Simulation summary

Task: estimate the r²SCAN on r²SCAN+rVV10 geometries result for an F atom (bonded to 2 Al of the surface) of reacted SF4 (split into S (on Al and Ni), 2 × F (on Al and Ni) and 2 × F (on Al)) on bare NiAl(110) (coverage 1.08 per nm²) (remark: other products may be lower).
Answer: ground-state partial charge on F from Bader analysis -0.91 e, Bader charge of F with the core hole (hole charge included) -0.14 e and Bader electron gain ΔN of the adsorbate in response to core ionization (overestimates the transferred charge) 0.29

Q: What does r²SCAN+rVV10 give for the reaction [C6H5N]H* + Ta(NtBu)(NMe2)3 → [C6H5N]Ta(NtBu)(NMe2)2* + HNMe2 (Ta(NtBu)(NMe2)3 = (tert-butylimido)tris(dimethylamido)tantalum) at a full inhibitor layer of aniline (bound by aniline → C6H6N* + ½ H2; 1.9 per nm²) on bare Ru(0001) (1.57 nm² cell)?
A: The smaller reactive H-N separation at the transition state is 1.31 Å, the max of the two reacting H-N distances at the TS is 1.31 Å, the smaller reactive Ta-N separation at the transition state is 2.23 Å and the max of the two reacting Ta-N distances at the TS is 2.31 Å.

Task: estimate the LAK on r²SCAN geometries result for an O atom (bonded to 4 In; to 3 In without the defect; 2.31 Å from the defect) at an O vacancy (charge +2; the missing O was bonded to 4 In; nearest metals In at 2.1 Å, In at 2.2 Å, In at 2.3 Å, In at 2.3 Å and In at 3.4 Å) in amorphous indium-zinc oxide (5:1 In:Zn) (remark: such values missed their lab check; a learned potential made the glass; includes a lasting rearrangement of the glass).
Answer: oxygen-17 quadrupolar coupling C_Q 4.10 MHz

Task: estimate the LDA on r²SCAN+rVV10 geometries result for substitutional Sc on the Al site with a paired N vacancy at the 180° domain boundary on the (11-20) plane in wurtzite AlN (armchair inversion domain wall kept flat as it moves, net defect charge +1, positions (0.333, 0.667, 0) and (0.333, 0.667, -0.5) in the non-polar parent unit cell, 107 Å² of wall per defect pair) (remark: not checked against measurements; uncorrected for its images' field, which can attract the wall).
Answer: migration barrier for the domain-wall step through the defect, easier direction 1.549 eV, activation energy for the domain wall to step through the defect (harder direction) 1.557 eV, overall migration barrier of the domain wall past the defect in the easier direction 2.166 eV and overall energy barrier for the domain wall to pass the defect, harder direction 2.385 eV

Task: estimate the HSE result for hydrogen adatom on a free-standing trigonal-prismatic (2H) WS2 monolayer (remark: such values missed their lab check).
Answer: E(0/-) - E_VBM 2.10 eV, E_CBM - E(0/-) 0.26 eV and ε(0/-1) − E_vac -4.01 eV

Q: What does HSE06 ΔSCF on r²SCAN+rVV10 geometries give for a Cl atom (in C3H7Cl2Si; bonded to Si; accepting an H bond from O; one of 2 alike) of the adsorbed product of the step O-H* + Si(nPr)Cl3 → O-Si(nPr)Cl2* + HCl on α-cristobalite SiO2(101) with 4.9 Q³ silanols/nm² (coverage 0.61 × 10¹⁴ cm⁻²) (remark: not checked against measurements; the product may have lower forms)?
A: The core-level Cl 2p3/2 binding-energy shift (relative to Cl bonded to Si in gaseous Si(nPr)Cl3) is -0.39 eV.

Q: What does HSE give for a C–H defect pair (C_Al–H_i) in alpha-aluminum oxide [R-3c, No. 167] (charge -1, spin 1/2, about C1 symmetry, nucleus: C with 1 H at 1.05 Å and 2 O at 1.40 to 1.42 Å, part of the defect and with the most spin) (remark: this charge is never the stable one)?
A: The ¹³C hyperfine A-tensor eigenvalue closest to zero is 366 MHz, the intermediate-magnitude principal value of the ¹³C hyperfine tensor is 370 MHz, the ¹³C hyperfine tensor eigenvalue with the largest absolute value is 602 MHz and the core polarisation term of the ¹³C isotropic HFCC is -82.0 MHz.

Q: What does one-shot HSE06 on r²SCAN+rVV10 orbitals and geometries give for a free-standing (111) slab of polar orthorhombic (Pca21) Hf0.5Zr0.5O2 with 5 cation layers (polar axis c, Hf and Zr in alternate planes, at -3% biaxial strain, bare, faces named by its polarization as cut) (remark: not checked against measurements; the film left that phase as it relaxed, and what it became depends on the search)?
A: The surface excess energy per unit area, averaged over both sides and referenced to the equally strained crystal is 1.015 J m-2 and the total energy referenced to the zero-strain bulk monoclinic phase (space group P21/c) is 418.3 meV per cation.